Calculations on Y2O3 (space group Pbcn) with LDA (remark: doubtful: it includes the strain energy of another functional's geometry) yield a relative total energy (Ia-3 phase taken as zero) of 60.78 meV/atom.